Simulation summary

Task: estimate the MGGAC result for orthorhombic FrMnBr2Cl in #63 (remark: not the ground state).
Answer: magnetization M 1.00 μ_B/atom

Task: estimate the DFT (r2SCAN) result for rhombohedral AlGa2B6 in #166.
Answer: density of states within about 0.4 eV of the Fermi energy 0.133 states/eV per atom and enthalpy of mixing ΔH_mix from the P6/mmm end members AlB2 and GaB2 14.60 meV per atom